DFT results

r2SCAN meta-GGA run on diamond cubic Si (space group Fd-3m, No. 227), Sb(Si)-As(Si) associate, spin-polarized, total moment 0 μB at charge state +2 and 1 μB at charge state +1 (remark: the pair isn't bound at some charges; such barriers missed their lab check, and real ones can be far lower) finished: Marcus capture barrier (electron capture at charge +2) = 0.57 eV, classical capture barrier from the configuration-coordinate curves (hole capture at charge +1) = 0.37 eV, Marcus capture barrier (hole capture at charge +1) = 1.35 eV
DD-r2SCAN run on orthorhombic HfO2 (space group Pca2_1, No. 29), N(O), on O bonded to 3 Hf at 2.10 Å on average, magnetization 1 μB per cell at charge +2 and 0 μB per cell at charge +1, not the lowest-energy form at charge +2 (remark: such barriers missed their lab check, and real ones can be far lower) finished: Marcus capture barrier (electron capture at charge +2) = 2.09 eV, Marcus capture barrier (hole capture at charge +1) = 0.04 eV
HISS run on HfZrO4 (space group Pc, No. 7), H(i)-C(O) associate, O position, neighbour shell 2 Hf + 1 Zr averaging 2.11 Å, spin moment 1 μB at q = 0, 0 μB at q = -1, metastable at q = -1 (remark: one charge is never the lowest (negative U); the host also self-traps holes; such barriers missed their lab check, and real ones can be far lower) finished: Marcus capture barrier (hole capture at charge -1) = 1.05 eV